Relaxed structures from a DFT study of these cases:
- an O vacancy with added N near the interface of amorphous ZrO2 on amorphous Al2O3
- an O vacancy near the interface of amorphous ZrO2 on amorphous Al2O3

They can include metastable forms and reference structures, such as a clean host or a free molecule. Learned potentials proposed many of the starting structures, and made any amorphous part.

A periodic cell (Al52NO157Zr40, charge +2, net moment 1 μB), relaxed in r2SCAN:
250
Lattice="11 0 0 0 11 0 0 0 23.5601" pbc="T T T"
O 0.699 4.507 0.138
Zr 0.007 6.557 0.145
Al 3.267 7.132 0.09
Zr 4.617 2.239 0.416
Zr 1.107 9.455 0.384
O 9.612 3.08 0.51
O 7.065 7.266 0.493
O 2.308 0.135 0.596
O 3.713 5.404 0.557
Zr 8.132 1.778 0.833
O 10.09 8.284 1.048
Zr 8.028 8.917 1.075
Zr 4.471 9.975 1.063
O 1.661 7.54 1.278
O 4.363 7.765 1.43
O 7.424 4.988 1.544
O 8.593 10.928 1.456
O 0.85 1.927 1.67
O 6.304 9.818 1.784
Zr 5.333 5.782 1.869
O 4.337 1.062 1.999
O 4.995 3.659 2.006
Zr 0.017 3.79 2.142
O 10.196 5.856 2.107
O 0.758 9.79 2.411
O 6.969 1.606 2.621
Zr 2.08 0.582 2.776
O 3.335 9.854 2.754
O 1.617 4.305 3.091
Zr 10.621 8.053 3.057
O 8.491 8.918 3.131
Zr 8.305 5.327 3.313
Zr 2.945 7.91 3.26
O 3.925 6.13 3.379
O 6.658 6.67 3.389
O 9.495 3.58 3.539
Zr 7.427 10.761 3.476
Zr 5.179 2.369 3.572
O 1.215 7.066 3.922
O 3.283 1.601 4.12
O 9.078 0.74 4.217
O 6.973 3.946 4.229
O 9.355 6.929 4.407
O 0.989 0.728 4.501
O 6.027 9.518 4.466
Zr 2.68 4.963 4.613
O 4.428 3.885 4.712
Zr 7.439 7.91 4.886
Zr 8.362 2.526 5.011
O 10.863 8.956 4.99
O 6.495 1.431 5.164
O 3.389 8.319 5.226
Zr 10.402 10.83 5.522
O 8.427 9.684 5.641
O 1.844 3.365 5.679
O 7.435 6.017 5.841
Zr 2.368 1.386 5.995
Zr 5.816 4.718 6.023
Zr 10.862 7.117 6.05
O 1.543 5.88 6.14
Zr 4.767 9.406 6.128
O 4.195 0.368 6.194
O 10.028 2.008 6.296
O 10.098 5.142 6.264
O 4.13 5.879 6.426
O 7.631 3.435 6.726
O 6.49 8.328 6.703
O 1.306 10.852 6.803
Zr 0.64 4.099 7.139
O 4.805 3.203 7.217
Zr 5.782 1.412 7.318
O 1.095 8.072 7.442
Zr 8.425 5.25 7.583
Zr 2.853 6.87 7.624
Zr 7.791 9.717 7.577
O 9.902 10.441 7.599
O 7.798 0.814 7.668
O 9.404 7.286 7.677
O 1.37 2.32 7.934
O 5.782 10.39 7.945
O 6.363 5.189 8.094
O 3.796 8.692 8.095
Zr 9.567 1.639 8.269
O 9.915 3.772 8.442
Zr 0.706 9.841 8.428
O 1.471 5.423 8.514
O 3.74 1.022 8.653
Zr 5.038 4.058 9.099
O 6.058 2.216 9.273
O 3.992 5.987 9.361
Zr 4.191 10.239 9.443
O 8.215 9.114 9.5
O 10.948 0.73 9.569
O 8.551 5.624 9.634
Zr 2.131 1.79 9.74
O 2.108 10.435 9.839
O 3.13 3.611 9.872
Zr 9.49 7.439 9.909
O 0.03 8.741 10.063
O 8.926 2.187 10.171
O 2.185 7.388 10.325
Zr 1.95 5.296 10.446
O 0.74 3.634 10.586
Zr 9.592 4.075 10.618
O 5.88 10.641 10.656
Zr 4.195 7.193 10.981
O 5.626 3.889 11.114
O 10.733 6.022 11.054
O 6.286 7.629 11.064
Zr 5.795 1.685 11.234
O 3.83 1.356 11.328
O 3.751 9.111 11.268
Zr 7.511 9.664 11.353
Zr 10.181 0.956 11.519
Zr 1.53 9.037 11.556
O 1.331 1.462 11.745
O 8.771 7.96 11.748
O 8.113 0.501 11.948
O 8.275 4.461 12.15
N 6.434 6.713 12.056
O 3.275 5.916 12.182
O 10.222 2.802 12.344
Al 6.557 4.758 12.255
O 10.901 10.162 12.288
Al 0.947 3.18 12.361
Al 2.827 1.217 12.848
Al 10.877 6.293 12.839
O 1.185 7.507 13.008
O 6.405 2.106 13.113
O 0.855 4.825 13.124
Al 7.843 7.413 13.252
O 7.183 9.14 13.27
O 2.122 10.462 13.303
O 2.314 2.893 13.496
Al 8.054 1.41 13.629
O 9.263 6.278 13.707
O 9.789 0.785 13.845
Al 2.79 6.622 13.81
O 4.245 0.639 13.861
O 6.686 4.811 14
O 3.602 8.222 14.067
Al 0.314 10.71 14.052
Al 8.461 4.602 14.164
Al 3.555 10.012 14.383
O 8.642 2.878 14.513
O 4.446 5.972 14.615
Al 5.56 1.442 14.726
O 7.092 0.461 14.812
Al 1.607 4.073 14.816
O 6.874 7.361 14.938
Al 6.924 9.708 14.927
O 0.866 1.218 15.027
Al 10.243 2.164 15.077
O 2.013 5.822 15.243
Al 4.96 7.616 15.18
Al 5.481 4.753 15.283
O 10.869 3.884 15.407
O 5.211 9.508 15.393
O 10.826 9.668 15.385
O 5.236 3.023 15.492
O 8.274 9.194 15.926
O 2.946 10.669 15.914
O 8.45 5.247 15.981
Al 2.194 1.287 16.202
O 2.394 3.15 16.154
Al 8.24 7.347 16.187
O 10.017 7.103 16.401
O 9.675 1.266 16.507
Al 10.261 5.197 16.593
Al 9.361 10.467 16.566
O 5.187 0.884 16.72
Al 0.089 8.488 16.681
O 4.404 7.461 16.855
Al 2.243 6.236 16.996
O 5.9 4.952 17.062
Al 4.361 10.321 17.056
Al 5.487 2.524 17.219
O 1.659 7.923 17.324
O 7.237 2.85 17.515
Al 7.674 4.652 17.513
O 0.722 5.489 17.532
O 7.38 7.214 17.736
O 8.046 0.024 17.834
Al 8.537 1.702 17.755
O 10.391 9.731 17.817
O 2.515 1.502 17.911
Al 2.557 3.354 17.944
O 3.218 5.176 18.038
Al 5.653 7.738 18.04
O 9.578 4.348 18.081
O 5.633 9.514 18.14
O 3.071 10.076 18.379
O 4.428 3.147 18.539
Al 4.925 5.025 18.618
Al 2.188 8.67 18.854
Al 7.021 10.214 18.97
O 1.178 3.53 19.112
Al 0.168 5.037 19.216
O 9.121 2.079 19.343
O 7.626 5.111 19.255
Al 2.689 0.494 19.448
O 5.334 6.641 19.367
Al 10.716 10.38 19.434
Al 8.02 6.93 19.494
O 0.87 0.636 19.745
O 9.755 6.839 19.662
Al 8.821 3.848 19.792
O 7.678 8.804 19.767
O 0.721 8.988 19.821
O 1.149 6.236 20.144
O 3.068 7.921 20.158
O 6.695 0.442 20.271
O 2.76 2.006 20.446
Al 1.002 2.313 20.389
O 5.327 4.45 20.408
Al 3.977 3.226 20.576
Al 0.037 7.552 20.582
O 9.445 10.786 20.565
Al 8.261 1.297 20.736
O 10.277 4.242 20.729
O 3.736 10.633 20.771
Al 2.697 6.313 21.009
O 7.854 3.066 21.098
Al 5.687 6.078 21.179
O 7.274 6.907 21.23
O 2.978 4.525 21.349
Al 3.95 8.877 21.399
Al 5.266 0.278 21.452
Al 7.232 8.646 21.472
O 5.061 2.231 21.596
O 5.656 9.358 21.703
Al 6.374 3.451 21.869
O 4.306 6.954 21.951
O 0.431 2.401 22.091
O 0.053 8.072 22.291
Al 9.516 10.615 22.319
O 8.443 0.992 22.503
Al 10.321 3.842 22.544
O 6.305 5.055 22.607
O 8.396 9.285 22.618
O 1.928 6.349 22.654
O 9.383 5.495 22.93
Al 2.465 4.541 23.111
O 3.091 8.923 23.053
O 0.046 10.954 23.08
O 5.078 0.342 23.231
O 2.736 2.765 23.436
Al 1.247 1.517 23.491
O 6.57 2.685 23.523
Al 7.701 5.731 23.461

A periodic cell (Al52NO157Zr40, charge +2, net moment 1 μB), relaxed in r2SCAN:
250
Lattice="11 0 0 0 11 0 0 0 23.5601" pbc="T T T"
O 0.706 4.513 0.116
Zr 0.009 6.546 0.183
Zr 1.111 9.471 0.339
Zr 4.609 2.239 0.445
O 2.314 0.142 0.524
O 9.606 3.081 0.517
O 3.81 5.371 0.524
O 6.976 7.203 0.502
Zr 8.114 1.781 0.829
O 9.922 8.195 1.013
Zr 7.947 8.866 1.067
Zr 4.423 9.995 1.052
O 1.403 7.612 1.45
O 4.325 7.739 1.448
O 8.521 10.905 1.401
O 0.837 1.923 1.638
O 7.435 4.952 1.587
O 6.234 9.779 1.794
Zr 5.385 5.74 1.912
O 4.321 1.027 1.999
O 4.989 3.627 2.036
O 10.193 5.776 2.098
Zr 10.985 3.78 2.151
O 0.6 9.926 2.284
O 6.953 1.611 2.602
O 3.196 9.812 2.672
Zr 2.011 0.579 2.759
O 1.65 4.289 3
Zr 10.643 8.119 2.953
O 8.47 8.942 3.119
Zr 2.967 7.866 3.255
Zr 8.323 5.327 3.391
O 3.947 6.09 3.39
O 6.67 6.68 3.376
Zr 7.389 10.757 3.415
Zr 5.171 2.324 3.61
O 9.51 3.565 3.601
O 1.212 7.014 3.973
O 3.288 1.523 4.129
O 9.021 0.664 4.242
O 6.957 3.908 4.22
O 9.435 6.957 4.343
O 0.945 0.717 4.468
O 6.075 9.571 4.498
Zr 2.687 4.875 4.562
O 4.411 3.837 4.732
O 10.963 9.003 4.849
Zr 7.49 7.927 4.89
Zr 8.352 2.467 5.021
O 3.433 8.382 5.137
O 6.458 1.44 5.178
O 1.74 3.328 5.597
Zr 10.384 10.79 5.551
O 7.585 5.956 5.689
O 8.535 9.539 5.744
Zr 0.107 7.114 5.808
Zr 2.321 1.365 5.972
Zr 5.849 4.753 5.97
O 1.705 5.829 6.133
Zr 4.783 9.425 6.163
O 10.046 1.916 6.283
O 4.148 0.399 6.37
O 10.25 5.313 6.39
O 4.232 5.931 6.43
O 7.762 3.437 6.725
O 6.481 8.274 6.671
O 1.286 10.818 6.78
O 4.926 3.258 7.196
Zr 0.761 4.089 7.211
Zr 5.806 1.392 7.411
O 1.054 8.008 7.388
Zr 8.511 5.22 7.53
O 7.807 0.724 7.632
Zr 2.902 6.861 7.645
O 9.935 10.398 7.636
Zr 7.847 9.554 7.661
O 1.669 2.313 7.919
O 9.094 7.46 7.854
O 6.458 5.325 7.95
O 3.708 8.735 7.958
O 5.839 10.328 7.975
Zr 9.55 1.569 8.253
O 10.061 3.679 8.403
Zr 0.752 9.795 8.437
O 1.586 5.398 8.543
O 4.09 1.047 9.042
Zr 5.173 4.235 9.012
O 6.243 2.41 9.203
O 4.094 6.043 9.344
O 0.035 0.734 9.523
Zr 4.302 10.05 9.515
O 8.635 5.491 9.553
O 8.418 9.339 9.719
Zr 2.218 1.739 9.821
O 3.296 3.617 9.827
Zr 9.392 7.416 9.838
O 2.195 10.416 9.801
O 0.035 8.659 10.038
O 8.954 2.156 10.129
O 5.748 8.544 10.087
O 2.307 7.373 10.262
Zr 2.189 5.275 10.471
O 0.862 3.678 10.642
Zr 9.676 4.026 10.597
O 5.731 10.916 10.892
Zr 5.478 1.883 10.994
O 5.681 4.129 11.041
Zr 4.437 7.277 10.957
O 10.6 6.105 11.089
Zr 7.191 9.634 11.276
O 7.776 7.389 11.369
Zr 10.152 0.811 11.453
O 3.606 1.605 11.508
O 3.656 9.089 11.46
Zr 1.542 8.934 11.555
O 1.236 1.392 11.796
O 8.184 0.312 11.946
N 6.604 6.795 11.868
O 8.433 4.473 12.197
O 3.368 5.953 12.199
O 10.179 2.689 12.282
O 10.883 10.038 12.307
Al 0.877 3.14 12.376
Al 6.754 4.095 12.381
O 6.606 2.327 12.688
Al 10.841 6.284 12.839
Al 2.689 1.222 12.971
O 1.198 7.445 13.004
O 0.714 4.785 13.167
O 7.255 8.984 13.254
Al 7.57 7.184 13.432
O 2.065 10.451 13.378
Al 8.038 1.403 13.468
O 2.203 2.903 13.557
O 9.201 6.391 13.712
Al 2.812 6.605 13.803
O 4.181 0.673 13.913
O 9.747 0.736 13.869
O 6.762 4.858 13.984
Al 0.263 10.664 14.041
Al 8.565 4.604 14.197
O 3.536 8.217 14.196
Al 3.496 10.008 14.41
O 8.598 2.847 14.475
O 6.962 0.492 14.604
O 4.45 5.975 14.682
Al 1.522 4.079 14.83
Al 6.92 9.728 14.836
O 0.827 1.195 15.037
Al 5.418 1.298 14.969
Al 10.186 2.125 15.052
O 6.777 7.322 15.067
O 1.99 5.811 15.239
Al 5.527 4.756 15.26
Al 4.894 7.632 15.267
O 10.776 3.889 15.422
O 5.217 9.547 15.387
O 10.795 9.662 15.42
O 5.296 3.004 15.453
O 8.221 9.236 15.91
O 8.44 5.247 15.997
O 2.943 10.69 15.961
Al 2.122 1.286 16.234
O 2.324 3.15 16.176
Al 8.218 7.402 16.228
O 9.979 7.119 16.445
O 9.665 1.268 16.517
Al 10.228 5.204 16.629
Al 9.357 10.472 16.56
Al 0.067 8.491 16.714
O 5.178 0.914 16.772
O 4.367 7.52 16.934
Al 2.207 6.234 16.99
O 5.88 4.899 17.073
Al 4.33 10.317 17.105
Al 5.5 2.606 17.237
O 1.637 7.924 17.341
Al 7.669 4.66 17.538
O 7.247 2.857 17.552
O 0.689 5.506 17.555
O 8.022 0.044 17.82
Al 8.551 1.711 17.775
O 7.363 7.219 17.763
O 10.353 9.731 17.842
O 2.484 1.504 17.933
Al 2.527 3.357 17.957
O 3.186 5.187 18.037
O 9.552 4.349 18.102
Al 5.647 7.765 18.087
O 5.618 9.541 18.171
O 3.049 10.079 18.416
O 4.392 3.156 18.531
Al 4.882 5.034 18.623
Al 2.171 8.664 18.871
Al 7.02 10.239 18.973
O 1.15 3.549 19.121
Al 0.145 5.063 19.25
O 7.617 5.125 19.278
O 9.153 2.07 19.358
O 5.315 6.635 19.372
Al 2.657 0.507 19.472
Al 8.038 6.939 19.501
Al 10.692 10.379 19.457
O 9.773 6.831 19.663
O 7.691 8.824 19.743
O 0.842 0.64 19.759
Al 8.809 3.844 19.803
O 0.705 8.988 19.834
O 1.137 6.235 20.208
O 3.052 7.926 20.184
O 6.687 0.459 20.268
Al 0.96 2.325 20.389
O 5.295 4.444 20.398
O 2.723 2.027 20.456
Al 3.942 3.238 20.605
Al 0.029 7.562 20.616
O 9.419 10.771 20.586
Al 8.261 1.293 20.738
O 10.257 4.245 20.742
O 3.712 10.662 20.79
Al 2.69 6.322 21.044
O 7.823 3.046 21.068
Al 5.732 6.058 21.151
O 7.28 6.936 21.2
O 2.956 4.545 21.376
Al 7.219 8.666 21.439
Al 3.942 8.916 21.381
Al 5.259 0.301 21.454
O 5.038 2.232 21.596
O 5.645 9.376 21.657
Al 6.363 3.433 21.865
O 4.361 6.946 21.923
O 0.411 2.404 22.092
O 0.074 8.079 22.318
Al 9.473 10.609 22.35
O 8.426 1.006 22.5
Al 10.319 3.852 22.557
O 6.362 5.043 22.562
O 8.344 9.282 22.621
O 1.996 6.402 22.745
O 9.378 5.494 22.939
Al 2.48 4.547 23.147
O 3.13 8.893 23.058
O 0.026 10.947 23.058
O 5.094 0.344 23.232
O 2.738 2.771 23.44
Al 1.247 1.526 23.469
O 6.555 2.69 23.521
Al 7.709 5.688 23.512
Al 3.482 7.092 23.55

A periodic cell (Al52NO157Zr40, charge +3), relaxed in r2SCAN:
250
Lattice="11 0 0 0 11 0 0 0 23.5601" pbc="T T T"
O 0.671 4.508 0.148
Al 3.235 7.136 0.127
Zr 10.975 6.557 0.16
Zr 4.596 2.249 0.44
Zr 1.085 9.464 0.381
O 9.589 3.083 0.537
O 7.006 7.259 0.486
O 2.296 0.142 0.589
O 3.688 5.414 0.58
Zr 8.119 1.765 0.857
O 10.046 8.281 1.038
Zr 7.989 8.903 1.091
Zr 4.454 9.981 1.076
O 1.605 7.546 1.324
O 8.568 10.904 1.431
O 4.334 7.774 1.452
O 7.406 4.996 1.57
O 0.829 1.931 1.67
O 6.279 9.813 1.812
Zr 5.333 5.791 1.868
O 4.333 1.057 2.003
O 4.977 3.657 2.014
Zr 10.984 3.787 2.147
O 10.186 5.856 2.108
O 0.726 9.815 2.39
O 6.979 1.603 2.645
Zr 2.063 0.581 2.768
O 3.305 9.851 2.754
O 1.629 4.316 3.014
Zr 10.618 8.055 3.019
O 8.488 8.915 3.132
Zr 2.959 7.921 3.297
Zr 8.275 5.33 3.363
O 3.938 6.139 3.397
O 6.643 6.707 3.363
Zr 7.407 10.743 3.498
Zr 5.19 2.355 3.58
O 9.477 3.594 3.565
O 1.211 7.05 3.973
O 9.091 0.724 4.144
O 3.34 1.506 4.146
O 6.917 3.897 4.204
O 9.388 6.937 4.384
O 0.971 0.755 4.455
O 6.011 9.517 4.481
Zr 2.666 4.941 4.552
O 4.379 3.85 4.716
Zr 7.457 7.919 4.867
O 10.881 8.966 4.932
Zr 8.345 2.465 4.962
O 6.487 1.39 5.176
O 3.402 8.359 5.239
Zr 10.404 10.833 5.482
O 1.78 3.345 5.589
O 8.413 9.727 5.614
O 7.513 5.939 5.659
Zr 10.993 7.13 5.938
Zr 2.369 1.385 5.96
Zr 5.791 4.721 5.969
O 1.655 5.861 6.142
Zr 4.791 9.428 6.176
O 10.024 1.911 6.252
O 10.242 5.183 6.285
O 4.169 0.403 6.423
O 4.202 5.917 6.415
O 7.726 3.407 6.695
O 6.516 8.282 6.678
O 1.33 10.823 6.725
O 4.894 3.248 7.224
Zr 0.787 4.083 7.17
Zr 5.819 1.413 7.431
Zr 8.49 5.196 7.378
O 1.089 8.043 7.433
O 9.324 7.465 7.54
Zr 2.901 6.889 7.612
Zr 7.862 9.628 7.573
O 9.965 10.42 7.57
O 7.808 0.748 7.669
O 1.687 2.289 7.906
O 6.452 5.299 7.963
O 3.762 8.723 8.023
O 5.867 10.323 7.998
Zr 9.578 1.541 8.219
O 10.111 3.615 8.373
Zr 0.822 9.872 8.395
O 1.52 5.442 8.536
O 4.191 1.071 9.109
Zr 5.163 4.247 9.05
O 6.282 2.462 9.226
O 8.825 5.569 9.323
O 4.04 6.043 9.337
O 0.038 0.723 9.528
Zr 4.362 10.063 9.545
Zr 9.6 7.437 9.615
O 8.441 9.231 9.562
Zr 2.209 1.769 9.829
O 3.247 3.63 9.783
O 2.251 10.494 9.761
O 0.11 8.734 10.022
O 8.964 2.159 10.104
O 2.295 7.402 10.295
O 5.787 8.426 10.251
Zr 9.721 4.06 10.406
Zr 2.119 5.269 10.439
O 0.866 3.608 10.602
O 5.848 10.857 10.893
Zr 5.477 1.822 10.954
O 10.76 6.018 10.999
Zr 4.283 7.29 10.955
O 5.519 4.058 11.131
O 8.259 7.336 11.232
Zr 7.296 9.464 11.228
Zr 10.131 0.872 11.442
O 3.582 1.594 11.508
O 3.626 9.149 11.46
Zr 1.521 8.994 11.574
O 8.124 4.95 11.681
N 7.391 6.319 11.688
O 1.164 1.427 11.845
O 8.246 0.181 11.952
O 10.053 2.903 12.234
O 3.346 5.954 12.198
O 10.88 10.074 12.297
Al 0.819 3.169 12.381
Al 6.727 4.074 12.358
O 6.759 2.33 12.585
Al 10.865 6.256 12.774
Al 2.677 1.242 12.982
O 1.167 7.468 12.986
O 0.803 4.814 13.156
O 7.162 8.685 13.179
Al 8.048 1.351 13.431
O 2.055 10.479 13.399
Al 7.559 6.866 13.518
O 2.139 2.881 13.593
O 9.29 6.168 13.734
O 9.796 0.819 13.794
Al 2.769 6.604 13.788
O 4.188 0.683 13.903
O 6.934 4.911 13.951
Al 0.258 10.68 14.034
O 3.491 8.2 14.206
Al 3.503 10.005 14.409
O 6.95 0.404 14.502
O 8.554 2.806 14.492
Al 8.78 4.538 14.512
O 4.519 5.959 14.615
Al 6.898 9.62 14.717
Al 1.503 4.108 14.832
Al 5.444 1.266 14.961
O 0.779 1.19 15.11
Al 10.162 2.097 15.08
O 6.782 7.237 15.138
Al 5.617 4.779 15.247
O 2.025 5.815 15.253
Al 4.866 7.612 15.268
O 5.214 9.5 15.332
O 5.387 3.01 15.39
O 10.631 3.99 15.358
O 10.745 9.671 15.397
O 8.175 9.239 15.871
O 2.955 10.71 15.956
O 8.423 5.264 16.124
O 2.239 3.165 16.198
Al 2.106 1.293 16.259
Al 8.176 7.456 16.314
O 9.58 1.252 16.512
O 9.943 7.157 16.484
Al 9.295 10.457 16.575
O 5.198 0.93 16.749
Al 10.22 5.293 16.73
Al 0.063 8.523 16.709
O 4.321 7.462 16.933
Al 2.255 6.265 17.006
O 5.878 4.875 17.084
Al 4.303 10.368 17.138
Al 5.51 2.639 17.208
O 1.626 7.946 17.335
O 7.252 2.855 17.563
Al 7.649 4.647 17.617
O 0.722 5.519 17.559
Al 8.509 1.676 17.817
O 7.312 7.245 17.822
O 10.335 9.751 17.833
O 7.989 0.009 17.857
O 2.524 1.507 17.941
Al 2.537 3.362 17.973
O 3.188 5.178 18.056
Al 5.581 7.761 18.115
O 9.588 4.382 18.172
O 5.578 9.541 18.167
O 3.02 10.088 18.416
O 4.408 3.154 18.517
Al 4.875 5.017 18.655
Al 2.148 8.671 18.882
Al 6.975 10.221 19.02
O 1.16 3.533 19.131
Al 0.171 5.035 19.264
O 7.604 5.118 19.324
O 9.119 2.08 19.38
O 5.282 6.626 19.402
Al 2.653 0.506 19.495
Al 10.679 10.392 19.458
Al 7.979 6.947 19.565
O 9.711 6.872 19.699
O 0.834 0.654 19.752
O 7.614 8.813 19.815
O 0.682 8.999 19.829
Al 8.82 3.856 19.855
O 1.123 6.26 20.168
O 3.042 7.935 20.179
O 6.662 0.462 20.296
Al 0.961 2.325 20.417
O 5.283 4.44 20.425
O 2.723 2.022 20.474
Al 3.932 3.237 20.649
Al 0.002 7.571 20.61
O 9.407 10.779 20.587
Al 8.241 1.294 20.771
O 10.282 4.246 20.769
O 3.703 10.646 20.798
Al 2.666 6.331 21.047
O 7.837 3.065 21.126
Al 5.644 6.064 21.219
O 7.223 6.907 21.266
O 2.935 4.543 21.38
Al 3.912 8.886 21.431
Al 5.236 0.287 21.482
Al 7.18 8.642 21.523
O 5.033 2.235 21.628
O 5.612 9.368 21.728
Al 6.36 3.435 21.907
O 4.271 6.957 21.975
O 0.401 2.398 22.114
O 0.036 8.09 22.308
Al 9.485 10.604 22.349
O 8.423 0.99 22.522
Al 10.303 3.841 22.581
O 6.272 5.041 22.632
O 8.362 9.277 22.637
O 1.897 6.364 22.688
O 9.351 5.494 22.94
Al 2.437 4.549 23.149
O 3.059 8.92 23.074
O 0.026 10.957 23.08
O 5.069 0.347 23.252
O 2.716 2.773 23.443
Al 1.231 1.519 23.5
O 6.558 2.674 23.549
Al 7.675 5.724 23.487
